When an O vacancy near the interface of SiO$_2$ on the polar faces of Al$_{0.25}$Ga$_{0.75}$N (amorphous SiO$_2$ on Al$_{0.25}$Ga$_{0.75}$N(0001) (metal polarity), interface 1, 1.0 Å into the SiO$_2$) is calculated with HISS (remark: one site in one model; includes a wider rearrangement of the stack; the same calculation in HSE06 missed its lab check), the +2/0 trap level above the Al$_{0.25}$Ga$_{0.75}$N valence band edge is 2.74 eV. We ran r2SCAN on O vacancy close to the Al$_{0.25}$Ga$_{0.75}$N(0001)/Al$_2$O$_3$ interface (0.8 Å into amorphous Al$_2$O$_3$ from interface 1, Ga face (0001) of Al$_{0.25}$Ga$_{0.75}$N against Al$_2$O$_3$, site bonded to 2 Al + 1 Ga) (remark: one site in one model; a lower structure may be missing; the same calculation in HSE06 missed its lab check) and found that its +2/0 trap level above the Al$_{0.25}$Ga$_{0.75}$N valence band edge is 1.57 eV. When an N dangling bond (backed by two Si and one Ga) with O in place of the N near the interface of Si3N4 on the polar faces of Al0.25Ga0.75N (1.4 Å into the amorphous Si3N4 from interface 1, the metal face, (0001), of Al0.25Ga0.75N against Si3N4) is calculated with HISS (remark: one site in one model; a metastable level in HSE06; its depth differs with its charge; the same calculation in HSE06 missed its lab check), the -1/-2 trap level above the Al$_{0.25}$Ga$_{0.75}$N valence band edge is 4.07 eV.